Simulation summary

We ran HSE06+D3(BJ) on ZrPtSe2Te2 (Pm) and found that its calculated band gap is 0.0 eV.
We ran hybrid DFT (HSE06) on PtPdAgGa (Cmm2) and found that its calculated band gap is 0.0 eV.
When In4AsP3 (Pm-3m) is calculated with hybrid DFT (HSE06), the calculated band gap is 0.0 eV.
When KLuSe2 (P-3m1) (+1% biaxial strain in the (10-10) plane) is calculated with DFT (PBEsol), the lowest optical phonon at the zone centre (negative if imaginary) is 75.59 cm⁻¹, the mean electronic relative permittivity is 5.701 and the long-wavelength refractive index (mean over directions) is 2.388.
When Ga7AlS8 (P3m1) is calculated with HSE06+D3(BJ), the calculated smallest direct gap is 2.788 eV.
We ran MACE-MPA-0 (machine-learned potential) on SrCaSc2Sb2O2 (Pmm2) and found that its lowest optical phonon at the zone centre (negative if imaginary) is 67.87 cm⁻¹.
When anti-CdI2-type dititanium oxide (+2% uniaxial strain along [1-100], other dimensions held) is calculated with GFN1-xTB (tight binding), the lowest optical phonon at the zone centre (negative if imaginary) is 152.8 cm⁻¹.
When Mg2CdZnO4 (R-3m) (at 10 GPa) is calculated with DFT (PBEsol) (remark: without LO-TO splitting), the highest zone-center phonon frequency is 639 cm⁻¹.
We ran TASK on Rh4Bi4SeS3 (R3) and found that its hole mass (harmonic mean over directions) is 0.356 m_e.
When Ba2ScAsS2O4 (I4/mmm) is calculated with DFT (r2SCAN), the density is 5.242 g/cm³, the mean distance to the nearest neighbour is 2.230 Å, the lattice constant a is 5.861 Å, the lattice constant c is 9.638 Å, the mean distance from O to its 2 nearest neighbours is 2.072 Å and the mean distance from S to its 2 nearest neighbours is 2.409 Å.
We ran DFT (r2SCAN) on MgFeF6 (R-3) (+2.4% biaxial strain in the (0001) plane, other dimensions held) and found that its shortest distance from Mg to its first shell of neighbours is 1.989 Å and its longest distance from Mg to its first shell of neighbours is 1.989 Å.
When B5N3Sb2 (Imm2) is calculated with PET-OMAD-S (machine-learned potential), the bulk modulus is 81 GPa.